First-principles data

rev-vdW-DF2 run on Ru(acac)2(CO)2 adsorbed on Ru(0001) precovered with 7.5 H per nm², 1.59 nm² cell, acac: acetylacetonate (remark: this method missed its lab check on clean surfaces) finished: adsorption energy (negative if bound) = -2.58 eV, change in adsorption energy from the clean surface (positive if weaker) = 0.30 eV
r2SCAN run on Sn at the coincidence-site interface formed by Cu(111) and 3C-SiC(-1-1-1) with C termination, on the most open Cu position, 1 solute per 0.72 nm², 13:9 surface-cell ratio, 13.9° in-plane rotation, SiC under -1.4% and -1.4% strain (remark: not checked against measurements; an idealized interface, with no sites tried inside the SiC) finished: segregation energy from a substitutional site in bulk Cu (negative if bound) = -0.03 eV